First-principles data

* MgGa2Se4 (magnesium gallium selenide) in P-42m, No. 111: DFT (PBEsol) me* 0.15 m₀
* Mg3ZnS2Te2 in R3m, No. 160: DFT (LDA) me* 0.17 m₀
* PtZnF4 in I-4, No. 82: DFT (PBEsol) me* 1.88 m₀
* SrLiSb in P-6m2, No. 187: HISS+SOC me* 0.54 m₀
* Ba3Sr3S2Se4 in C2, No. 5: DFT (PBEsol) (remark: doubtful) me* 0.40 m₀
* Hf2N2S in P6_3/mmc, No. 194: DFT (LDA) me* 0.44 m₀
* Li2MgZnSb2 in P-4m2, No. 115: BEEF-vdW me* 0.09 m₀
* SrCaSc4O8 in F-43m, No. 216: AM05 me* 0.87 m₀
* InAl3SbAs3 in P3m1, No. 156: DFT (LDA) me* 0.09 m₀
* Ca2RuH6 in Fm-3m, No. 225, same cell size and shape as Sr2RuH6: DFT (PBEsol) me* 0.70 m₀
* KLiNb2O6 in R3, No. 146: MS2 me* 0.97 m₀
* TiSiN2O in Cc, No. 9: DFT (LDA) (remark: doubtful) me* 3.38 m₀